According to PET-MAD-S 1.6 (machine-learned potential), the (11-20) surface of Ga2Al3Sb5 (Cm) (8.7 Å film) has a surface energy γ of 0.6 J/m^2.